With HSE06+BSE, we obtain for Li2MgHgF6 (R3, no. 146) (+2% uniaxial strain parallel to [0001]) an E_b^exc of the direct-exciton ground state of 1.442 eV, an energy of the first bright exciton of 3.656 eV and a refractive index n at 589 nm with electron-hole interaction of 1.635.

With HSE06+BSE, we obtain for MgLa2HfO6 (R-3, no. 148) (remark: doubtful) an E_b^exc of the direct-exciton ground state of 0.675 eV, an energy of the first bright exciton of 5.743 eV and a refractive index n at 589 nm with electron-hole interaction of 2.127.

With HSE06+BSE, we obtain for LuScCu2O4 (P-3m1, no. 164) (remark: doubtful) an E_b^exc of the direct-exciton ground state of 0.482 eV, an energy of the first bright exciton of 3.370 eV and a refractive index n at 589 nm with electron-hole interaction of 2.447.

With HSE06+BSE, we obtain for BaCa2F6 (Immm, no. 71) (using the BaPb2F6 cell parameters) an E_b^exc of the direct-exciton ground state of 1.207 eV, an energy of the first bright exciton of 6.999 eV and a refractive index n at 589 nm with electron-hole interaction of 1.512.

With HSE06+BSE, we obtain for r-BN (R3m) (-3% uniaxial strain along [11-20]) an E_b^exc of the direct-exciton ground state of 0.808 eV, an energy of the first bright exciton of 5.265 eV and a refractive index n at 589 nm with electron-hole interaction of 2.193. Measurements on unstrained BN (hexagonal, P63/mmc) find an exciton binding energy of 130 meV, or 0.13 eV. Measurements on unstrained BN (zincblende, F-43m) find a refractive index of 2.1 (300 K).

Calculations on AlB4N5 (I-4m2) (-1% uniaxial strain along [110]) with G0W0+BSE yield an E_b^exc of the direct-exciton ground state of 0.379 eV and a refractive index n at 589 nm with electron-hole interaction of 2.139.

Calculations on RbNbO3 (R3m, no. 160) (using the KNbO3 cell parameters) with HSE06+BSE yield an E_b^exc of the direct-exciton ground state of 0.460 eV, an energy of the first bright exciton of 4.006 eV and a refractive index n at 589 nm with electron-hole interaction of 2.378.

With HSE06+BSE, we obtain for Sc2SnGeO7 (Cm, no. 8) an E_b^exc of the direct-exciton ground state of 0.595 eV, an energy of the first bright exciton of 4.963 eV and a refractive index n at 589 nm with electron-hole interaction of 1.986.